Calculations on a Ga atom (bonded to 4 O; 3.04 Å from the defect) at an O vacancy holding two H (charge 0; as two H on metals; the missing O was bonded to 1 Ga and 3 Zn; nearest metals Zn at 1.7 Å, Zn at 1.9 Å, Zn at 2.5 Å, Ga at 3.1 Å and In at 3.4 Å) in amorphous InGaZnO$_{4}$ with LAK on r2SCAN geometries (remark: such values missed their lab check; a learned potential made the glass; the sign means little, as η is near 1) yield a nuclear quadrupole coupling constant C_Q of ⁷¹Ga of -17.9 MHz.
Calculations on the reaction HI* + O* → OH* + I* on Al/Ni-terminated NiAl(110) with RPBE//rev-vdW-DF2 (remark: not checked against measurements) yield a ΔE of reaction with adsorbates at infinite separation of -1.05 eV.
Calculations on a $\mathrm{Hg_{Hf}}$ center in baddeleyite-type hafnium oxide (spin magnetic moments of 1 and 0 μB in charge states +1 and 0, respectively) with DD-r2SCAN (remark: the host also self-traps holes; such values missed their lab check) yield an emission linewidth at 0 K for hole capture by the 0 charge state of 0.38 eV.
Calculations on Ba-doped m-Hf$_{0.5}$Zr$_{0.5}$O$_{2}$ (P21/c), 3.12 cat% Ba, with 1.56% compensating O vacancies (zero stress, one Zr$_{16}$Hf$_{15}$BaO$_{63}$ special quasirandom structure (SQS)) with GGA-PBEsol yield an orientationally averaged static dielectric constant, clamped cell of 19.8, a lowest principal static κ at fixed strain of 16.4, a second-largest principal static permittivity at constant strain of 21.1 and a maximum principal value of the clamped static dielectric tensor (constant strain) of 22.1.
With ωB97M-V//ωB97X-D3(BJ), we obtain for gaseous TiFCl (name: chlorofluorotitanium) a spin multiplicity of the lowest electronic state of 3.
Calculations on a two-atom system of uncharged P and Cd in free space (lowest electronic state found, head-on collision, vs. center-of-mass energy) with scalar-relativistic Hartree-Fock (remark: not checked against measurements) yield a r$_{min}$ at 1 eV of 2.196 angstrom, a r$_{min}$ at 3 eV of 1.957 angstrom, a r$_{min}$ at 10 eV of 1.633 angstrom, a r$_{min}$ at 30 eV of 1.326 angstrom, a r$_{min}$ at 100 eV of 1.026 angstrom and a r$_{min}$ at 300 eV of 0.796 angstrom.
Calculations on the etch step *IrBr + *Br → IrBr2(g) (the Ir is an adatom, and takes Br from the terrace) on Ir(111) with 3.9 Br per nm² on its terrace (1.02 nm² cell) with transition-state theory on rev-vdW-DF2//r2SCAN+rVV10 (remark: not checked against measurements; its electronic state is in doubt; the products lie above the transition state) yield a log10 of the barrier-crossing rate constant in s⁻¹ at 25 °C of 11.7, a log10 of the barrier-crossing rate constant in s⁻¹ at 250 °C of 12.0 and a log10 of the barrier-crossing rate constant in s⁻¹ at 600 °C of 12.2.
In experiments on OsSi (Pm-3m), a = 2.963 Å (CsCl type). Calculations on B2 osmium monosilicide with r2SCAN meta-GGA yield a cell length a of 2.9359 angstrom.
With HSE06-D3(BJ)//r2SCAN+rVV10, we obtain for octylphosphonic acid adsorbed on non-crystalline Si$_{3}$N$_{4}$ with 4.3 surface NH$_{2}$ and 4.3 surface NH per square nanometer (2.33 nm² of surface per supercell) (remark: not checked against measurements; one patch of a glass that a learned potential made; the slab has a lower form) an adsorption energy of the intact molecule, negative when bound of -2.05 eV.
With r2SCAN molecular dynamics, we obtain for a PKA on the N sublattice of hexagonal aluminum nitride (P6$_{3}$mc) (WZ, PKA coordinated by 4 Al, 192 atoms, 0 K, [-0.37 1 -0.63 0.32] recoil, 20° to a PKA→bonded neighbor vector, impact parameter b = 0.7 Å for Al 1.8 Å downrange) (remark: not checked against measurements; from the kinematics of one head-on collision with a free atom) a kinematic threshold energy E$_{th}$ of incident H ions for any lasting lattice damage of 149 eV, a kinematic threshold energy E$_{th}$ of incident He ions for any lasting lattice damage of 54.1 eV, a kinematic threshold energy E$_{th}$ of incident B ions for any lasting lattice damage of 38.0 eV, a kinematic threshold energy E$_{th}$ of incident F ions for any lasting lattice damage of 38.3 eV, a kinematic threshold energy E$_{th}$ of incident Ar ions for any lasting lattice damage of 48.6 eV and a kinematic threshold energy E$_{th}$ of incident As ions for any lasting lattice damage of 70.5 eV.
Calculations on gaseous AlMe2(CH2SiMe3) (name: dimethyl(trimethylsilylmethyl)aluminium) with binary-encounter-Bethe (BEB) theory on Hartree-Fock orbitals with an ωB97M-V threshold (remark: not checked against measurements) yield a Maxwellian-averaged ionization rate coefficient at an electron temperature of 2 eV of 5.2e-16 m³/s, a Maxwellian-averaged ionization rate coefficient at an electron temperature of 3 eV of 4.4e-15 m³/s, a Maxwellian-averaged ionization rate coefficient at an electron temperature of 5 eV of 3e-14 m³/s and a Maxwellian-averaged ionization rate coefficient at an electron temperature of 10 eV of 1.6e-13 m³/s.
Calculations on the gas-phase dissociation AlOF2⁺ → AlF2⁺ + O with ωB97M-V//ωB97X-D3(BJ) (remark: not checked against measurements) yield a dissociation energy D_0 of 1.17 eV.
Calculations on the SiH$_{2}$Si + H⁻ channel of DEA to gaseous Si$_{2}$H$_{3}$ (parent molecule: disilenyl radical) with B2GP-PLYP-D3(BJ)//ωB97X-D3(BJ) (remark: not checked against measurements) yield a 0 K thermochemical limit for the reaction of 2.21 eV.
Calculations on a 5-atom Pt cluster on TiN(111) terminated by a complete NH layer at the positions of the next N layer (lowest-energy flat-lying configuration) with r2SCAN+rVV10 (remark: a lower flat form between the capping groups may have been missed; an idealized termination) yield a shortest Pt-Pt distance in the cluster of 2.40 angstrom, a nearest-neighbour distance to surface H of 1.81 angstrom, a total Bader charge of the cluster of -0.78 e, a net spin magnetization of the cluster by Hirshfeld partitioning of 0.2 μ_B and an E$_{adh}$, frozen free-cluster reference (positive = bound) of 3.08 eV.
Calculations on CeMg2Si2-type BaPd$_{2}$As$_{2}$ (r²SCAN geometry) with LAK yield a (ρ₀λ)_a, constant mean free path of 19.1 ×10⁻¹⁶ Ω m², a c-axis ρ₀λ figure of merit in the constant-mean-free-path approximation of 36.2 ×10⁻¹⁶ Ω m² and a resistivity scaling figure of merit ρλ (constant-λ approximation, from orientation-averaged σ) of 22.7 ×10⁻¹⁶ Ω m².
Calculations on gaseous HfCp2(NEt2)2 with PBE0-D3(BJ) yield a dipole moment of 0.49 D, a highest occupied molecular orbital (HOMO) energy of -5.27 eV, a theoretical HOMO-LUMO separation of 4.96 eV, a ZPE of 1175.4 kJ mol⁻¹, a molar entropy under standard conditions of pressure, 298 K of 665 J/(mol K) and a harmonic IR peak position of the most intense band of 818 cm⁻¹.